Computed values

compound & system & functional & remark & result \\
\hline
V_O defect in the interface region of a-HfO$_2$ on a-InGaZn$_4$O$_7$ & d$_{int}$ = 0.6 Å (in a-InGaZn$_4$O$_7$, from interface #1) & TASK & one site in one model; one charge is only metastable; the glass itself may hold the carrier; a nearby site is lower; a lower state of another sort isn't counted; includes a wider rearrangement of the stack; a lower structure may be missing; the same calculation in HSE06 missed its lab check & E$_t$ − E$_v$ (+2/+1), a-InGaZn$_4$O$_7$ 2.42 eV \\
V_O defect in the interface region of a-Al$_2$O$_3$ on a-InGaZn$_4$O$_7$ & a-Al$_2$O$_3$ side, 5.1 Å from interface 2, site with 3 Al nearest neighbors & TASK & one site in one model; one charge is only metastable; the same calculation in HSE06 missed its lab check & E$_t$ − E$_v$ (+1/0), a-InGaZn$_4$O$_7$ 2.85 eV \\